[r2SCAN] HfZrO₄ (space group P1̄), C_Hf defect, an ordered alloy: unpaired-spin count for q = 0 = 0.0, unpaired-spin count for q = -1 = 1, unpaired-spin count for q = -2 = 0.0, on-site magnetic moment of C in the -1 charge state, integrated over the PAW sphere = 0.43 μ_B